Cs₆FeZnCl₁₀ (I4̄2m, #121) by DFT (PBEsol) => volume 33 Å3/atom
ErHf₂Zr (Pmm2, #25) by DFT (PBEsol) => crystal density 11.08 g/cc, avg. NN distance rNN 3.135 Å, lattice constant a 3.212 Å, b-axis lattice constant 5.114 Å, lattice constant c 5.615 Å, mean distance d_avg of the 12 nearest atoms from the Er site 3.208 Å